DFT (r2SCAN) gives Zr incorporated on the Ti sublattice (Zr<sub>Ti</sub>) (3-fold site) in Hf<sub>2</sub>N<sub>4</sub>Ti<sub>3</sub> (P-3m1) (1 in 12) an a-axis length of 3.110 Å, a lattice parameter c of 12.49 Å, an average of the 3 shortest interatomic distances from the doping site of 2.251 Å and a per-atom volume change ΔV/V<sub>0</sub> of 1.365 %.
DFT-PBEsol gives the Co<sub>2</sub>SnU<sub>2</sub>(100) surface (P4/mbm) (10.8 Å film) a nearest-neighbor distance averaged over all atoms of 2.546 Å, a separation of the film's two opposite outermost atomic planes of 9.226 Å and a shortest interatomic distance d<sub>min</sub> of 2.456 Å.
DFT (r2SCAN) gives a neutral Ga antisite on the Rh site (Ga<sub>Rh</sub>) in GaRhY (Pnma) (24-atom cell) a DOS within ~0.4 eV of E<sub>F</sub> of 0.505 states/eV per atom.
DFT-PBEsol predicts that the (100) surface of BaZnBiSb (I4/mmm) (4.5 Å film) has a calculated electronic band gap of 0.19 eV.